First-principles data

r²SCAN gives ZnCd2S3 (Cmc21) a shear modulus of 22 GPa and a Young's modulus of 59 GPa.
r2SCAN+rVV10 predicts that SbS2 (C2/m) has a density of 4.30 g/cm³, an energy above competing phases of 7 meV/atom and a cohesive energy of 3.24 eV/atom.
r2SCAN+rVV10 gives In4RhNiLu3 (12-31) (P-6) (without spin polarization) a surface energy of 1.53 J/m².
Boltzmann equation in r2SCAN predicts that LuLaO3 (Pnma) has a share of the lattice thermal conductivity that is tunnelling between modes at 300 K by the Boltzmann equation in r2SCAN of 16.13 %, a ratio of the best direction's lattice thermal conductivity to the worst's at 300 K by the Boltzmann equation in r2SCAN of 1.05, a lattice thermal conductivity in its worst direction at 300 K by the Boltzmann equation in r2SCAN of 2.79 W/(m K), a mean width of the phonons, as a share of their frequency, at 300 K by the Boltzmann equation in r2SCAN of 4.11 % and a mean lattice thermal conductivity in r2SCAN at 300 K of 2.9 W/(m K).
r²SCAN predicts that Be2GeSiP4 (100) (I-4) has a surface energy of 1.24 J/m².
r²SCAN predicts that Ga5Ru6Ge (Cmmm) has a shear modulus of 101 GPa and a Young's modulus of 264 GPa.
G0W0 with spin-orbit coupling gives CaSrGe (Pnma) a calculated band gap of 1.01 eV.
AMSET without the carriers' screening of phonons (r2SCAN's bands fitted to HSE06's, with spin-orbit coupling) gives In2Zn3Te6 (C2) (temperature: 900, bands: hse06, carriers: electrons, doping: 19) a share of polar phonons in the pure crystal's scattering of electrons at 900 K of 90 %, a rate at which polar phonons scatter electrons in the pure crystal at 900 K of 115.9 per ps, a conductivity with 10¹⁹ electrons per cm³ at 900 K by AMSET of 50 S/cm and a Seebeck coefficient with 10¹⁹ electrons per cm³ at 900 K by AMSET of -365 μV/K.